First-principles data

Q: What does DFT (r2SCAN) give for C54 TiSi2(100) with a flat, clean surface (primitive surface cell, with a the shortest axis and c the longest)?
A: The surface interlayer relaxation Δd12/d0 (negative for contraction) is -16.2 %.

Task: estimate the HSE06 on r2SCAN geometries result for an O atom (bonded to 1 In and 3 Zn; to 3 Zn without the defect; 3.70 Å from the defect) at interstitial H (charge +1; as a hydroxyl; nearest metals Zn at 2.5 Å, In at 2.6 Å, In at 2.7 Å, In at 3.1 Å and Ga at 3.2 Å) in amorphous indium gallium zinc oxide with an atomic ratio of In:Ga:Zn = 5:1:6 (remark: such values missed their lab check; a learned potential made the glass).
Answer: C_Q(¹⁷O) 2.20 MHz

Task: estimate the DFT (r2SCAN) result for the asymmetric 48.6° grain boundary (2 -5 0)/(-14 -1 8) (Σ87) in fluorite CoSi2 (remark: without spin, though a magnetic state lies lower).
Answer: r_max of the interstitial voids (to the nearest nucleus) 2.47 Å

Task: estimate the DFT (r2SCAN) result for a Ga atom (bonded to 4 O; 3.81 Å from the defect) at an O vacancy (charge +2; the missing O was bonded to 2 In and 1 Ga; nearest metals In at 2.3 Å, In at 2.5 Å, Ga at 3.0 Å, In at 3.2 Å and Ga at 3.4 Å) in a-InGaZnO₄ (remark: not checked against measurements; a learned potential made the glass; without the cell's charged background, about 0.2 eV higher per unit of positive charge; with the core hole its sign may differ).
Answer: initial-state Ga 1s core-level binding energy shift relative to the Ga average in the defect-free film 0.38 eV and initial-state Ga 1s core-level shift (CLS) from the same atom's binding energy in the pristine structure 0.23 eV

Q: What does hybrid DFT (HSE06) give for a-In-Ga-Zn-O with an In:Ga:Zn atomic ratio of 2:1:2 (remark: a learned potential made the glass; not checked against measurements)?
A: The mean m*e (electron effective mass) is 0.247 m₀.

Task: estimate the optB88-vdW//rev-vdW-DF2 result for Hf(HCl)NCl₃ adsorbed on the Hf/N termination of HfN(100) (remark: the same calculation in rev-vdW-DF2 missed its lab check; the program warned about an electronic state).
Answer: E_f (vs. Hf(s), HCl(g), NH₃(g), H₂(g)) -9.37 eV

Task: estimate the PBEsol ΔSCF on r2SCAN+rVV10 geometries result for an N atom (in C9H24HfN3; bonded to 2 C and Hf) of the adsorbed product of the step Hf(NEtMe)4 → Hf(NEtMe)3* + NEtMe* on bare β-Si3N4(0001) (coverage 0.67 per nm²) (remark: not checked against measurements; the surface is metastable, as it has a lower form; the product may have lower forms).
Answer: EB(N 1s) − EB(N 1s of N bonded to 2 C and one Hf in gaseous TEMAH) 1.71 eV

Q: What does DFT (r2SCAN) give for MgO in Fm-3m (in tension along [111], other stresses relaxed) (remark: past the first instability in r2SCAN)?
A: The ΔV/V0 at 17.5% tensile strain is 16.0 %, the ΔV/V0 at 20% tensile strain is 19.1 %, the ΔV/V0 at 22.5% tensile strain is 22.2 %, the ΔV/V0 at 25% tensile strain is 25.3 %, the ΔV/V0 at 27.5% tensile strain is 28.6 % and the ΔV/V0 at 30% tensile strain is 32.1 %.

Q: What does DFT-PBEsol give for antipolar orthorhombic (Pbca) Hf0.5Zr0.5O2 with Mn on 3.12% of the cation sites and compensating vacancies on 1.56% of the O sites (stress-free, one quasi-random Zr16Hf15MnO63 cell) (remark: not checked against measurements)?
A: The shortest lattice parameter of the pseudocubic cell is 5.005 Å, the intermediate edge length of the pseudocubic cell is 5.072 Å and the longest pseudocubic axis is 5.230 Å.

Task: estimate the hybrid DFT (HSE06) result for interstitial Co in 4H-SiC in P63mc (4H polytype, charge +1, spin 1, about C3v symmetry, nucleus: Co with 6 C at 2.12 to 2.29 Å and 6 Si at 2.12 to 2.53 Å, part of the defect and with the most spin) (remark: transition-metal guests' couplings missed their lab check; the orbital term is left out, and may be large).
Answer: ⁵⁹Co principal hyperfine coupling constant (smallest in magnitude) -144 MHz, intermediate-magnitude principal value of the ⁵⁹Co hyperfine tensor -144 MHz, ⁵⁹Co A-tensor principal component (largest in magnitude) -153 MHz and cobalt-59 Fermi contact coupling due to core polarisation -207 MHz

Task: estimate the r2SCAN+rVV10//rev-vdW-DF2 result for the reaction Mo((CH3)3CN)2Cl2* → Mo(CH3C(CH2)(CH3)N)((CH3)3CN)Cl2* + H* on Mo(110) (remark: the same calculation in rev-vdW-DF2 missed its lab check; it probably has a faster way to split).
Answer: activation energy from the adsorbed reactant 0.73 eV and apparent activation barrier, referenced to the gas-phase reactant -5.39 eV

Q: What does DFT (r2SCAN) give for interstitial H in amorphous Ga2O3 (180-atom sample no. 2) (remark: a learned potential made the glass; not checked against measurements)?
A: The mean ΔE over all O sites (reference: most stable form found), charge +1 is 0.80 eV and the spread (standard deviation) of the site energies over all O sites, charge state +1 is 0.36 eV.